Calculations on the reaction O-H* + HfCp(NMe2)3 → O-Hf(C5H5)(NMe2)2* + HNMe2 (HfCp(NMe2)3 = (cyclopentadienyl)tris(dimethylamido)hafnium) at a full inhibitor layer of 1,2,4-triazole (bound by triazole + OH* → C2H2N3* + H2O; 3.4 per nm²) on amorphous SiO2 with 4.1 OH per nm² (1.45 nm² cell, gas at 10 Pa) with transition-state theory on optB88-vdW//r²SCAN+rVV10 (remark: not checked against measurements; from a constrained structure, not a true saddle; one patch of a glass that a learned potential made; the slab has a lower form; with estimated vibrations) yield a log10 of the rate constant from the adsorbed state in s⁻¹ at 250 °C of -7.6.
With transition-state theory on rev-vdW-DF2//r²SCAN+rVV10, we obtain for the reaction [C2H5O]* + Mo(PhEt)2 → [C2H5O]Mo(PhEt)* + PhEt (Mo(PhEt)2 = bis(ethylbenzene)molybdenum) at a full inhibitor layer of ethanol (bound by EtOH → C2H5O* + ½ H2; 6.7 per nm²) on TiN (100), bare (supercell area 1.78 nm², p_gas = 10 Pa) (remark: not checked against measurements; from a constrained structure, not a true saddle; its electronic state is in doubt; with estimated vibrations) a log10 of the rate constant from the adsorbed state in s⁻¹ at 250 °C of -21.5.
With transition-state theory on HSE06-D3(BJ)//r²SCAN+rVV10, we obtain for the reaction Hf(NMe2)4 → HfC8H24N4(H)* (in which the surface's O-H bond parts, with what it took from the surface in brackets; Hf(NMe2)4 = tetrakis(dimethylamido)hafnium) at a full inhibitor layer of CF3COOH (bound by CF3COOH + OH* → C2O2F3* + H2O; 4.2 per nm²), less one molecule per cell, on amorphous HfO2 surface bearing 6.7 OH groups per nm² (supercell area 1.19 nm², p_gas = 10 Pa) (remark: not checked against measurements; from a constrained structure, not a true saddle; one patch of a glass that a learned potential made; with estimated vibrations) a log10 of the rate constant from the adsorbed state in s⁻¹ at 250 °C of 7.0.
With transition-state theory on optB88-vdW//r²SCAN+rVV10, we obtain for the reaction O-[C3H9Si]* + MoCl5 → O-MoCl4* + [C3H9Si]Cl at a full inhibitor layer of (dimethylamino)trimethylsilane (bound by SiMe3(NMe2) + H* → SiC3H9* + C2H7N; 2.0 per nm²) on β-Si3N4(0001) with surface group densities of 6.0 nm⁻² (OH) and 6.0 nm⁻² (NH) (supercell area 1.50 nm², p_gas = 10 Pa) (remark: not checked against measurements; from a constrained structure, not a true saddle; the slab has a lower form; with estimated vibrations) a log10 of the rate constant from the adsorbed state in s⁻¹ at 400 °C of -3.0.
Calculations on the reaction [C4H7O]* + Hf(NMe2)4 → NMe2* + [C4H7O]Hf(NMe2)3* (Hf(NMe2)4 = tetrakis(dimethylamido)hafnium) at a full inhibitor layer of butanal (bound by butanal → C4H7O* + ½ H2; 4.0 per nm²) on clean (110) facet of W (supercell area 1.48 nm², p_gas = 10 Pa) with transition-state theory on optB88-vdW//r²SCAN+rVV10 (remark: not checked against measurements; from a constrained structure, not a true saddle; with estimated vibrations) yield a log10 of the rate constant from the adsorbed state in s⁻¹ at 250 °C of -30.2.
Calculations on the reaction HfCp2Cl2 → Hf(C5H5)2Cl* + Cl* (HfCp2Cl2 = dichlorobis(cyclopentadienyl)hafnium) on amorphous Al2O3 surface bearing 7.2 OH groups per nm² (supercell area 1.11 nm², p_gas = 10 Pa) with transition-state theory on ωB97M-V//r²SCAN+rVV10 (remark: r2SCAN+rVV10 missed its lab check on sticking probabilities; one patch of a glass that a learned potential made; the slab has a lower form) yield a log10 of the rate constant from the adsorbed state in s⁻¹ at 250 °C of 10.1.
Calculations on the reaction [C6H17N2Si]* + Ru(chd)(CO)3 → [C6H17N2Si]Ru(chd)(CO)2* + CO (Ru(chd)(CO)3 = tricarbonyl(1,3-cyclohexadiene)ruthenium) at a full inhibitor layer of bis(dimethylamino)dimethylsilane (bound by SiMe2(NMe2)2 → SiC6H17N2* + ½ H2; 1.9 per nm²) on clean (0001) facet of Ru (supercell area 1.57 nm², p_gas = 10 Pa) with transition-state theory on rev-vdW-DF2//r²SCAN+rVV10 (remark: not checked against measurements; a spectator ligand has slipped on or left its metal; from a constrained structure, not a true saddle; the true top may be higher; with estimated vibrations) yield a log10 of the rate constant from the adsorbed state in s⁻¹ at 250 °C of -8.5.